Calculated properties

We ran r2SCAN+rVV10 on BF3 adsorbate on a substrate-free WSe2 monolayer (intact molecule, surface coverage 0.66 nm^-2) and found that its shortest nonbonded distance from B of the adsorbed species to Se of the substrate surface is 3.03 Å and its largest change in B-F bond length on adsorption is 0.004 Å.
We ran r2SCAN on a tellurium dopant on an arsenic site paired with a copper dopant on a gallium site in GaAs (charge -1, atom: Cu with 3 As at 2.34 Å and 1 Te at 2.56 Å, part of the defect) and found that its ground-state q_Bader(Cu) is 0.17 e.